Relaxed structures from a DFT study of SiCl4 adsorbed on Si-terminated TaSi2(10-12) precovered with 6.5 CH3O per nm²

They can include metastable forms and reference structures, such as a clean host or a free molecule. Learned potentials proposed many of the starting structures, and made any amorphous part.

A slab (C10Cl4H30O10Si61Ta27), relaxed in rev-vdW-DF2 with the first 45 atoms held:
142
Lattice="14.3049 0 0 -4.6427 10.6756 0 0 0 27.5" pbc="T T F"
Si 10.787 1.638 6
Si 6.519 2.264 6.038
Si -0.298 5.197 6
Si 9.74 5.822 6.038
Si 2.923 8.755 6
Si -1.344 9.381 6.038
Si 13.721 0.529 6.488
Si 2.636 4.087 6.488
Si 5.857 7.646 6.488
Ta 8.317 0.564 6.88
Si 4.068 1.101 6.86
Ta 11.538 4.123 6.88
Si 7.289 4.66 6.86
Ta 0.454 7.681 6.88
Si 10.509 8.218 6.86
Ta 0.257 3.004 7.31
Ta 3.478 6.563 7.31
Ta 6.698 10.121 7.31
Ta 1.67 0.107 7.74
Ta 4.891 3.665 7.74
Ta 8.112 7.224 7.74
Si 9.069 3.049 7.759
Si -2.015 6.607 7.759
Si 1.205 10.166 7.759
Si 12.182 1.921 8.132
Si 1.098 5.48 8.132
Si 4.319 9.038 8.132
Si 6.761 2.045 8.581
Si 2.493 2.671 8.62
Si 9.981 5.604 8.581
Si 5.714 6.229 8.62
Si -1.103 9.162 8.581
Si 8.935 9.788 8.62
Si 9.695 0.936 9.069
Si -1.389 4.494 9.069
Si 1.831 8.053 9.069
Si 0.042 1.508 9.442
Si 3.263 5.067 9.442
Si 6.483 8.625 9.442
Ta 4.291 0.971 9.461
Ta 7.512 4.53 9.461
Ta 10.733 8.088 9.461
Ta 10.536 3.411 9.891
Ta -0.548 6.97 9.891
Ta 2.672 10.528 9.891
Ta 11.95 0.524 10.28
Si 5.051 3.463 10.32
Ta 0.862 4.081 10.279
Si 8.276 7.009 10.32
Ta 4.096 7.64 10.299
Si -2.806 10.571 10.316
Si 8.183 2.318 10.691
Si 11.394 5.871 10.688
Si 0.312 9.438 10.683
Si 12.774 3.091 11.144
Si 1.702 6.637 11.132
Si 4.918 10.198 11.137
Si 9.12 9.575 11.228
Si 2.675 2.455 11.257
Si 5.883 6.016 11.324
Si -2.205 8.481 11.74
Si 5.618 1.384 11.767
Si 8.874 4.907 11.762
Ta 0.242 1.419 11.99
Ta 3.461 4.941 12.005
Ta 6.711 8.537 11.986
Si -0.692 5.423 12.15
Si 2.529 8.973 12.138
Si 10.371 1.884 12.165
Ta 3.307 0.247 12.425
Ta 6.545 3.775 12.41
Ta 9.76 7.373 12.397
Ta 7.935 0.818 12.795
Ta 11.149 4.388 12.829
Ta 0.067 7.944 12.793
Si 12.172 0.338 12.882
Si 1.086 3.871 12.896
Si 4.337 7.455 12.933
Si -3.688 9.917 13.142
Si 4.188 2.876 13.34
Si 7.413 6.372 13.271
Si -2.242 6.679 13.495
Si 0.982 10.23 13.461
Si 8.806 3.135 13.551
Si 12.979 2.717 13.736
Si 1.887 6.33 13.744
Si 5.169 9.912 13.73
O 3.489 1.574 14.28
O 10.01 8.735 14.271
O 5.5 3.397 14.418
O -1.278 7.583 14.609
O 6.598 0.367 14.652
O 9.916 3.886 14.66
O 7.205 5.968 14.899
H 8.134 9.138 15.101
H 1.617 1.892 15.168
C 2.642 1.593 15.443
O -0.961 2.338 15.358
O 2.037 6.168 15.419
C 9.174 8.955 15.417
O 5.561 9.731 15.379
H 3.593 4.772 15.497
H 5.295 6.401 15.615
H 7.002 2.756 15.696
C 5.942 3.052 15.733
H 2.777 9.426 15.717
C 6.354 6.622 15.836
H 6.478 7.715 15.822
H 2.627 0.57 15.852
H 9.887 1.076 15.865
H 9.132 5.344 15.925
C 2.302 10.404 15.895
H 11.571 0.505 16.022
H -1.314 4.318 15.955
C 9.753 4.438 15.972
C -1.046 7.413 16.011
H 9.217 8.048 16.039
H 9.548 9.826 15.977
H 5.352 2.211 16.123
C 2.802 5.21 16.131
C 10.513 0.21 16.156
H 3.052 2.286 16.192
H -0.175 6.761 16.174
H 7.647 0.385 16.426
C -0.997 3.34 16.363
H 5.831 3.931 16.388
H 10.753 4.673 16.36
H -0.843 8.408 16.44
H 2.147 4.398 16.493
H -1.946 6.986 16.481
H 1.387 10.268 16.496
H 9.272 3.689 16.624
H 0.009 3.464 16.803
H 6.597 6.235 16.84
H 3.27 5.7 17.002
H 12.608 3.044 17.164
H 5.692 10.648 17.217
Cl 0.051 0.713 18.464
Cl 7.715 8.745 18.74
Cl -3.292 8.362 18.897
Si 9.455 9.588 19.375
Cl 9.392 9.845 21.394

A slab (C10Cl4H30O10Si61Ta27), relaxed in rev-vdW-DF2 with the first 45 atoms held:
142
Lattice="14.3049 0 0 -4.6427 10.6756 0 0 0 27.5" pbc="T T F"
Si 10.787 1.638 6
Si 6.519 2.264 6.038
Si -0.298 5.197 6
Si 9.74 5.822 6.038
Si 2.923 8.755 6
Si -1.344 9.381 6.038
Si 13.721 0.529 6.488
Si 2.636 4.087 6.488
Si 5.857 7.646 6.488
Ta 8.317 0.564 6.88
Si 4.068 1.101 6.86
Ta 11.538 4.123 6.88
Si 7.289 4.66 6.86
Ta 0.454 7.681 6.88
Si 10.509 8.218 6.86
Ta 0.257 3.004 7.31
Ta 3.478 6.563 7.31
Ta 6.698 10.121 7.31
Ta 1.67 0.107 7.74
Ta 4.891 3.665 7.74
Ta 8.112 7.224 7.74
Si 9.069 3.049 7.759
Si -2.015 6.607 7.759
Si 1.205 10.166 7.759
Si 12.182 1.921 8.132
Si 1.098 5.48 8.132
Si 4.319 9.038 8.132
Si 6.761 2.045 8.581
Si 2.493 2.671 8.62
Si 9.981 5.604 8.581
Si 5.714 6.229 8.62
Si -1.103 9.162 8.581
Si 8.935 9.788 8.62
Si 9.695 0.936 9.069
Si -1.389 4.494 9.069
Si 1.831 8.053 9.069
Si 0.042 1.508 9.442
Si 3.263 5.067 9.442
Si 6.483 8.625 9.442
Ta 4.291 0.971 9.461
Ta 7.512 4.53 9.461
Ta 10.733 8.088 9.461
Ta 10.536 3.411 9.891
Ta -0.548 6.97 9.891
Ta 2.672 10.528 9.891
Ta 11.95 0.526 10.286
Si 5.055 3.46 10.315
Ta 0.862 4.08 10.273
Si 8.276 7.009 10.323
Ta 4.096 7.641 10.296
Si -2.805 10.569 10.325
Si 8.18 2.319 10.689
Si 11.397 5.877 10.687
Si 0.309 9.433 10.697
Si 12.774 3.09 11.142
Si 1.699 6.645 11.143
Si 4.918 10.197 11.134
Si 2.675 2.452 11.249
Si 9.121 9.575 11.226
Si 5.888 6.022 11.324
Si 5.611 1.382 11.773
Si 8.868 4.911 11.76
Si -2.198 8.481 11.754
Ta 0.241 1.422 11.989
Ta 3.466 4.944 11.983
Ta 6.712 8.539 11.984
Si 2.526 8.977 12.14
Si 10.361 1.883 12.159
Si -0.695 5.421 12.156
Ta 3.298 0.249 12.447
Ta 6.541 3.779 12.407
Ta 9.762 7.374 12.403
Ta 7.929 0.821 12.79
Ta 11.141 4.385 12.815
Ta 0.077 7.931 12.823
Si 12.164 0.345 12.895
Si 1.085 3.86 12.881
Si 4.327 7.439 12.929
Si -3.7 9.921 13.147
Si 4.185 2.893 13.324
Si 7.415 6.376 13.284
Si 8.799 3.136 13.549
Si -2.244 6.673 13.498
Si 0.975 10.227 13.481
Si 12.954 2.71 13.735
Si 1.875 6.213 13.744
Si 5.142 9.882 13.715
O 3.458 1.639 14.284
O 9.984 8.738 14.273
O 5.473 3.437 14.409
O 6.599 0.402 14.644
O 9.911 3.896 14.643
O -1.219 7.432 14.679
O 7.239 5.998 14.922
H 8.091 9.082 15.095
H 1.57 1.68 15.173
C 2.629 1.807 15.449
O -0.957 2.447 15.371
O 2.211 5.766 15.35
C 9.137 8.949 15.415
O 5.525 9.684 15.364
H 5.25 6.091 15.555
H -1.919 9.192 15.554
C 5.851 3.094 15.744
H 9.869 1.033 15.844
H 6.942 2.96 15.787
C 6.244 6.501 15.813
H 6.187 7.6 15.788
C -1.576 8.184 15.841
H 2.911 9.613 15.803
H 2.78 2.812 15.875
H -1.236 4.456 15.93
C 2.317 10.532 15.922
H 5.359 2.159 16.046
H 0.441 3.863 16.019
C 9.808 4.375 15.985
H 9.304 5.354 15.994
H 9.478 9.843 15.959
H 11.533 0.431 16.062
H 1.427 7.54 16.144
H 9.214 8.058 16.056
C 10.466 0.154 16.156
H 2.921 1.039 16.185
C -0.614 3.574 16.177
H 5.551 3.908 16.42
H 10.826 4.456 16.392
C 2.053 6.675 16.43
H -2.377 7.661 16.389
H 7.562 0.609 16.451
H -0.684 8.268 16.479
H 1.401 10.317 16.498
H 9.227 3.657 16.587
H 6.512 6.172 16.831
H 3.039 7.055 16.755
H -0.767 3.307 17.234
H 5.6 10.593 17.208
H 1.577 6.152 17.276
Cl 0.661 0.681 18.32
Cl 7.897 9.115 18.75
Cl 11.915 1.68 19.194
Si 13.307 0.208 19.404
Cl 13.814 0.039 21.369

A slab (C10Cl4H30O10Si61Ta27), relaxed in rev-vdW-DF2 with the first 45 atoms held:
142
Lattice="14.3049 0 0 -4.6427 10.6756 0 0 0 27.5" pbc="T T F"
Si 10.787 1.638 6
Si 6.519 2.264 6.038
Si -0.298 5.197 6
Si 9.74 5.822 6.038
Si 2.923 8.755 6
Si -1.344 9.381 6.038
Si 13.721 0.529 6.488
Si 2.636 4.087 6.488
Si 5.857 7.646 6.488
Ta 8.317 0.564 6.88
Si 4.068 1.101 6.86
Ta 11.538 4.123 6.88
Si 7.289 4.66 6.86
Ta 0.454 7.681 6.88
Si 10.509 8.218 6.86
Ta 0.257 3.004 7.31
Ta 3.478 6.563 7.31
Ta 6.698 10.121 7.31
Ta 1.67 0.107 7.74
Ta 4.891 3.665 7.74
Ta 8.112 7.224 7.74
Si 9.069 3.049 7.759
Si -2.015 6.607 7.759
Si 1.205 10.166 7.759
Si 12.182 1.921 8.132
Si 1.098 5.48 8.132
Si 4.319 9.038 8.132
Si 6.761 2.045 8.581
Si 2.493 2.671 8.62
Si 9.981 5.604 8.581
Si 5.714 6.229 8.62
Si -1.103 9.162 8.581
Si 8.935 9.788 8.62
Si 9.695 0.936 9.069
Si -1.389 4.494 9.069
Si 1.831 8.053 9.069
Si 0.042 1.508 9.442
Si 3.263 5.067 9.442
Si 6.483 8.625 9.442
Ta 4.291 0.971 9.461
Ta 7.512 4.53 9.461
Ta 10.733 8.088 9.461
Ta 10.536 3.411 9.891
Ta -0.548 6.97 9.891
Ta 2.672 10.528 9.891
Ta 11.95 0.525 10.283
Si 5.054 3.46 10.316
Ta 0.862 4.081 10.276
Si 8.276 7.009 10.324
Ta 4.096 7.641 10.297
Si -2.805 10.57 10.324
Si 8.181 2.319 10.689
Si 11.396 5.876 10.689
Si 0.31 9.433 10.696
Si 12.773 3.089 11.141
Si 1.701 6.645 11.144
Si 4.917 10.197 11.135
Si 2.674 2.452 11.249
Si 9.12 9.575 11.225
Si 5.888 6.022 11.325
Si 5.612 1.381 11.772
Si 8.869 4.91 11.763
Si -2.199 8.482 11.755
Ta 0.241 1.422 11.987
Ta 3.467 4.943 11.983
Ta 6.711 8.54 11.983
Si 2.525 8.977 12.14
Si 10.362 1.884 12.16
Si -0.702 5.424 12.151
Ta 3.297 0.25 12.446
Ta 6.541 3.778 12.408
Ta 9.761 7.375 12.405
Ta 7.93 0.821 12.792
Ta 11.144 4.385 12.82
Ta 0.075 7.931 12.82
Si 12.164 0.342 12.887
Si 1.078 3.863 12.886
Si 4.324 7.439 12.931
Si -3.704 9.922 13.147
Si 4.184 2.889 13.322
Si 7.416 6.379 13.281
Si -2.246 6.677 13.503
Si 0.974 10.227 13.48
Si 8.8 3.136 13.551
Si 12.959 2.706 13.732
Si 1.85 6.19 13.743
Si 5.147 9.885 13.72
O 3.456 1.639 14.287
O 9.984 8.75 14.286
O 5.47 3.436 14.409
O 6.598 0.406 14.64
O 9.913 3.893 14.648
O -1.212 7.442 14.672
O 7.241 6.003 14.919
H 8.091 9.108 15.101
H 1.561 1.693 15.162
O 2.217 5.749 15.346
C 2.617 1.821 15.446
O -0.955 2.369 15.354
C 9.135 8.975 15.425
O 5.536 9.669 15.366
H 5.245 6.03 15.528
H -1.905 9.233 15.489
C 5.845 3.083 15.743
H 6.937 2.949 15.787
C 6.221 6.472 15.799
H 6.132 7.569 15.775
C -1.551 8.239 15.81
H 2.914 9.631 15.812
H 2.767 2.831 15.859
C 2.31 10.543 15.923
H 11.551 0.447 15.992
H 9.852 0.985 15.952
H 5.353 2.147 16.038
H -1.318 4.324 16.034
C 9.789 4.4 15.979
H 9.255 5.362 15.966
H 9.476 9.873 15.964
H 9.206 8.088 16.073
C 10.51 0.122 16.172
H 2.901 1.062 16.194
C -0.683 3.442 16.25
H 0.369 3.77 16.166
H 3.257 7.307 16.274
H 1.472 7.442 16.334
H 5.544 3.893 16.424
H 10.803 4.523 16.385
C 2.317 6.73 16.368
H -2.335 7.733 16.397
H -0.644 8.354 16.421
H 7.54 0.628 16.457
H 1.39 10.318 16.488
H 9.232 3.676 16.596
H 6.488 6.15 16.82
H 5.753 10.513 17.23
H -0.877 3.096 17.278
H 2.316 6.215 17.342
Cl -0.773 5.978 18.654
Cl 0.591 8.975 19.159
Si 0.208 7.153 19.993
Cl 1.967 6.272 20.514
Cl -0.946 7.408 21.651
